Computed values

formula & case & method & remark & defect-to-bottom-electrode electron transfer (Bader, electrode atoms only) & number of electrons accepted from the defect by the atoms of the top electrode itself, from Bader charge analysis & Bader partial charge of the migrated O [e] & depth of the moved O beyond the electrode's first metal plane [Å] \\
\hline
a shorted capacitor of polar (Pca21) Hf0.5Zr0.5O2 (001) between V(110) electrodes & 8 cation planes thick, ordered alloy, bcc V strained to fit the film, abrupt single-domain model, polarization counted from cubic fluorite, polarized from bottom to top, with one O moved from the film's outermost layer into the electrode at the top interface, one per 79 Å², neutral cell & r²SCAN+rVV10 & not checked against measurements & -0.24 & -0.32 & -1.39 & 2.04 \\